At the r2SCAN+rVV10 level, the band of the bend of OH bonded to Si (mixed with the motion of the slab's own bonds; the lower in wavenumber of 2 such; one mode per cell) at the reacting site before the step O-H* + SiMe3Cl → O-SiMe2Cl* + CH4 on amorphous SiO₂ surface with 4.1 OH groups per nm² (in-plane cell area of 1.5 nm²) (remark: such values missed their lab check in r2SCAN+rVV10; one small patch, and a learned potential made the glass; less sure, as it couples to atoms that were held) shows a harmonic wavenumber of 830 cm-1.